Calculations on a (100)-oriented surface of Sn$_6$SiO$_8$ in F$\bar{4}$3m (outermost layer a half-occupied layer of Sn, subsurface 2 O) with r²SCAN yield a surface energy of 0.7 J/m2.

Calculations on the (10-14) surface of C18H6Ca3O12 in R-3 (ending in O (out of CaO) over HCO (out of H2C4O), half a plane of C4O2, HC3 (out of H2C4O), Ca (out of CaO) and 2 C) with r2SCAN+rVV10 yield a surface energy of 0.6 J/m2.

Calculations on the (100) surface of SmMg2H7 in P41212 (ending in H (out of MgH2) over MgH (out of MgH2), 2 H, H, H, Sm2Mg2H2, H, H, 2 H, MgH2, MgH2 and 2 H) with r²SCAN yield a surface energy of 0.6 J/m2.

With r²SCAN, we obtain for a cubic InAg2Tb(110) slab in #225 (top layer InAg2Tb, then InAg2Tb) a surface energy of 1.2 J/m2.

Calculations on a (001)-oriented surface of Sn$_2$Be$_2$As$_3$P in C2 (outermost layer a half-occupied layer of As, subsurface Sn) with r²SCAN yield a surface energy of 1.1 J/m2.

With r2SCAN+rVV10, we obtain for a (010)-oriented surface of zirconium trisulfide (ZrS$_3$) in Cmcm (outermost layer 2 S, subsurface Zr) a surface energy of 0.1 J/m2.

Calculations on a (100)-oriented surface of Ni$_2$MgSb in Fm$\bar{3}$m (outermost layer a half-occupied layer of MgSb, subsurface 2 Ni) with r²SCAN yield a surface energy of 1.3 J/m2.

Calculations on a (10$\bar{1}$0)-oriented surface of Ga$_2$Ru$_3$Hf in P$\bar{3}$m1 (outermost layer a half-occupied layer of HfRu, subsurface RuGa) with r²SCAN yield a surface energy of 2.5 J/m2.

With r²SCAN, we obtain for a (111)-oriented surface of C15 Pd$_2$Ca in Fd$\bar{3}$m (outermost layer a half-occupied layer of Pd, subsurface Ca) a surface energy of 1.2 J/m2.

With r²SCAN, we obtain for the (100) surface of Ca3Si8P14 in P21/c (ending in P over P, P and 2 Si) a surface energy of 0.7 J/m2.

Calculations on a (010)-oriented surface of HfMnCa$_2$O$_6$ in P2$_1$/c (outermost layer O, subsurface O and Ca) with r2SCAN+U yield a surface energy of 1.5 J/m2.

Calculations on the (101) surface of LaYMn4Ge4 in P4/mmm (ending in 2 Ge over 2 Mn) with r²SCAN yield a surface energy of 1.4 J/m2.

Calculations on a (103)-oriented surface of Rh$_2$YSi$_2$ in I4/mmm (outermost layer Rh, subsurface Si) with r²SCAN yield a surface energy of 1.7 J/m2.

Calculations on a (112)-oriented surface of SnInAu$_2$Ba in P4/nmm (outermost layer AuIn, subsurface Ba$_2$Au$_2$Sn$_2$) with r²SCAN yield a surface energy of 0.6 J/m2.

Calculations on a (001)-oriented surface of CoNbAs in Pnma (outermost layer Co, subsurface As) with r²SCAN yield a surface energy of 2.0 J/m2.

With r²SCAN, we obtain for a (10$\bar{1}$0)-oriented surface of GaCoDy$_3$Se$_7$ in P6$_3$ (outermost layer a half-occupied layer of Co, subsurface Se, Se, Se, Dy, Dy, Se, GaSe, Dy, Se, Se, Se, Se, Dy, GaSe, Se, Dy, Dy, Se, Se, Se and 2 Co) a surface energy of 0.5 J/m2.